First-principles data

| formula | space group | functional | result | experimental value |
|---|---|---|---|---|
| Co<sub>3</sub>Ni | P6<sub>3</sub>/mmc | GGA-PBEsol | density 9.43 g/cm³; states at Fermi level 0.62 per eV per atom | - |
| Rb<sub>2</sub>HfO<sub>3</sub> | C2/m | r²SCAN | density 6.55 g/cm³; energy above competing phases 105 meV/atom; cohesive energy 5.32 eV/atom | - |
| MnHfO<sub>3</sub> | Cmcm | r2SCAN+U | density 8.65 g/cm³ | - |
| NiTeO<sub>4</sub> | I4<sub>1</sub>md | r2SCAN+U | density 6.33 g/cm³ | - |
| orthorhombic BaTiO<sub>3</sub> | - | r²SCAN | density 5.95 g/cm³; cohesive energy 6.46 eV/atom | BaTiO3 (tetragonal, P4mm): density 6000 kg/m³ |
| FeRh2Zn | P4/mmm | r²SCAN | density 10.20 g/cm³; energy above competing phases -26 meV/atom; cohesive energy 4.65 eV/atom; states at Fermi level 0.22 per eV per atom | - |
| MgO | Fm-3m | r2SCAN+rVV10 | density 3.63 g/cm³; cohesive energy 5.36 eV/atom | density 3581 kg/m³ (periclase, X-ray density), cohesive energy 1013 kJ/mol, or 5.25 eV per atom (sum over several changes of state) |
| Eu<sub>2</sub>Si<sub>2</sub>O<sub>7</sub> | C2/m | r²SCAN | density 5.23 g/cm³; cohesive energy 6.20 eV/atom | Eu2Si2O7 (type F (triclinic), P-1): density 5.3 g/cm³ (powder, 293 K, pycnometer) |
| LaAsS | Pnma | r²SCAN | density 5.67 g/cm³; energy above competing phases -90 meV/atom; cohesive energy 5.15 eV/atom; states at Fermi level 0.00 per eV per atom | - |
| Lu<sub>2</sub>Re<sub>2</sub>Si<sub>2</sub>C | C2/m | r²SCAN | density 11.47 g/cm³; energy above competing phases -51 meV/atom; cohesive energy 6.47 eV/atom; states at Fermi level 0.49 per eV per atom | - |
| NaTaO3 | Fd-3m | r²SCAN | density 5.94 g/cm³; energy above competing phases 107 meV/atom; cohesive energy 6.30 eV/atom | NaTaO3 (perovskite type, Pnma): density 7.119 g/cm³ (X-ray cell volume) |
| Cs<sub>2</sub>WO<sub>4</sub> | Fd-3m | r2SCAN+rVV10 | density 5.52 g/cm³; energy above competing phases 77 meV/atom; cohesive energy 5.38 eV/atom | - |